Computed values

With an optimally tuned hybrid with spin-orbit coupling, we obtain for Ag$_2$BaGeS$_4$ in No. 121 a theoretical energy band gap of 2.09 eV. Experimentally, Ag2BaGeS4 (I-42m) has a band gap of 2.02 eV (tetragonal).
With r²SCAN, we obtain for Mg$_{11}$Ba in No. 141 a shear modulus G of 28 GPa and a Young's modulus (Y) of 65 GPa.
With r²SCAN, we obtain for Zr$_8$Cr$_8$CoAg$_7$S$_{32}$ in No. 42 a V/N of 20.4 Å^3/atom.
With r²SCAN, we obtain for AlAgTeS in No. 9 a V/N of 25.6 Å^3/atom.
Calculations on Cu on Cd's site in AgCd2AlTe4 in I-42m with the study of a defect (r²SCAN+rVV10, against HSE06's band edges, with one trapped carrier's self-interaction removed) yield a defect formation energy E$_f$ (E$_F$ at midgap, most favorable chemical potentials) of 0.06 eV.
With r²SCAN+rVV10, we obtain for Ag$_2$Se in No. 62 a net magnetic moment μ of 0.00 μB/atom.
With r²SCAN, we obtain for GaTi in No. 62 a D$_{calc}$ of 5.99 g cm⁻³, an E$_{coh}$ of 4.24 eV/atom and an electronic DOS g(E$_F$) of 0.67 per eV per atom.
Calculations on Pt$_2$USi in No. 63 with r²SCAN yield a net magnetic moment μ of 0.00 μB/atom.
Calculations on GaMg$_{15}$ in No. 187 with r²SCAN yield a net magnetic moment μ of 0.00 μB/atom.
With r²SCAN+rVV10, with faces that a learned potential relaxed and DFT didn't, we obtain for Bi$_2$Ba$_3$O in No. 63 an E$_{form}$ of a 5 nm particle from MLFF-relaxed slabs not re-relaxed in DFT of -1.516 eV/atom.
With the study of a defect (r²SCAN+rVV10, against HSE06's band edges), we obtain for $\mathrm{Ni_{i}}$ in In$_4$CdAs$_4$Se in No. 160 a defect formation energy E$_f$ (E$_F$ at midgap, most favorable chemical potentials) of 1.29 eV and a ΔE$_f$ of the interstitial (E$_F$ at mid-gap, μ of the pure element) of 1.07 eV.
With r²SCAN, we obtain for a neutral N vacancy in HfZrN2 in R-3m a change in total cell magnetization due to one vacancy of 0.00 Bohr magnetons.
With r²SCAN+rVV10, we obtain for $\mathrm{N_{i}}$ in Cd$_4$SeS$_3$ in No. 31 a N binding energy (one added atom) of -3.32 eV, an excess volume of the cell with one added N atom over the pristine cell of 11.8 Å3 and a net cell magnetic moment change ΔM for one added N atom of 1 Bohr magnetons.
Calculations on the (4 1 1) facet of Sc$_4$Sb$_3$ in No. 220 with r²SCAN+rVV10 yield an E$_{surf}$ of 1.17 J m-2.
With r²SCAN+rVV10, we obtain for the (001) surface of BaCdS2 in Pnma (remark: about 1.6 eV less on a face of like energy) a semi-local DFT electron affinity (EA) of 3.99 eV and an ionisation energy I at the semilocal level of 6.10 eV.
Calculations on VCu$_2$KS$_4$ in No. 40 with r²SCAN (remark: no self-trapped carrier was found) yield a self-trapping energy E$_{ST}$ of a hole of 0.00 eV.
With r²SCAN, we obtain for Pu$_5$AsS$_4$ in No. 87 a heat of formation of -2.04 eV/atom.
Calculations on $\mathrm{Fe_{i}}$ in InMg$_2$AgSe$_4$ in No. 8 with the study of a defect (r²SCAN+rVV10, against HSE06's band edges) yield a defect formation energy E$_f$ (E$_F$ at midgap, most favorable chemical potentials) of 1.98 eV and a ΔE$_f$ of the interstitial (E$_F$ at mid-gap, μ of the pure element) of 1.75 eV.
With DD-r²SCANH with spin-orbit coupling, we obtain for BeHgS$_2$ in No. 122 a DD-r2SCANH minimum direct gap minus fundamental gap of 0.00 eV.
Calculations on arsenic dissolved at low concentration in CoV$_5$ in No. 65 with r²SCAN yield an As solution energy E$_{sol}$ of -1.46 eV, an enthalpy of dissolution per As atom at saturation of 0.65 eV and a change in crystal volume on incorporating a single arsenic impurity of 4.7 Å3.
Calculations on chalcopyrite CuGaSe2 in I-42d with r²SCAN+rVV10 yield a particle elongation (Gibbs–Wulff construction) of 1.17, an equilibrium crystal shape (ECS) flatness of 1, a largest {hkl} Wulff area fraction of 45 %, a mean surface energy of the equilibrium morphology of 0.60 J m-2, a 5 nm particle formation energy of -0.456 eV/atom and a particle sphericity from the Wulff construction of 0.92.
Calculations on Ni4Ga3Ge in R3 with GGA-PBEsol yield a D$_{calc}$ of 8.79 g cm⁻³, an energy relative to competing phases of -1 meV atom⁻¹ and an electronic DOS g(E$_F$) of 0.25 per eV per atom.
With RPBE, we obtain for the (2 0 1) facet of Pd$_5$B$_2$ in No. 15 a work function Φ of 4.61 eV.
With r²SCAN, we obtain for Zn$_5$Sr in No. 62 a shear modulus G of 35 GPa and a Young's modulus (Y) of 89 GPa.